Calculated properties

* GaSn2Br5 (P-1): r²SCAN+rVV10 atomic volume 30.4 Å^3/atom